Computed values

compound, symmetry, functional, result
Br2Cl4Rb2Ti, I4/mmm, r²SCAN+rVV10, convex hull distance ΔE_hull 3 meV per atom; cohesive energy per atom 3.67 eV per atom; calculated density 3.41 g/cm^3
Bi14MoO24, P1, r²SCAN, average Bi Bader charge 1.92 e; average Mo Bader charge 2.64 e; average O Bader charge -1.23 e
LiTmIn2Cl6, P21/c, r²SCAN+rVV10, hole effective mass perpendicular to the ab plane 0.89 m₀; hole effective mass along a 3.2 m₀; mh* (∥ b) 4.7 m₀
Na2Pb3S6Th, C2/m, r²SCAN shifted to the HSE06 gap+SOC, calculated absorption onset energy minus bandgap 0.21 eV; lowest photon energy with direct absorption coefficient α_dir ≥ 10 μm⁻¹ 2.92 eV; α_dir(589 nm) 0.00 per μm; photovoltaic efficiency limit of a 0.5 μm film from direct optical transitions 12.9 %
HfPd2Ti2, I4/mmm, r²SCAN, optical absorption per unit volume of a small spherical particle in water between 400 and 700 nm 20 μm²/μm³; optical absorption per unit volume of a small spherical particle in water between 700 and 1350 nm 4.3 μm²/μm³
Ce2K5NaO24S6, C2/m, r²SCAN+U, fully spin-polarised energy range at the top of the valence band 2.09 eV; opposite-spin CBM relative to the overall CBM 0.89 eV
Ga3Ir3Ni, Cmmm, r²SCAN, minimum Ni–Ga interatomic distance 2.53 angstrom; minimum Ir–Ga interatomic distance 2.54 angstrom
Br6CsMnSm, P312, r²SCAN+U+rVV10, atomic volume 39.2 Å³ per atom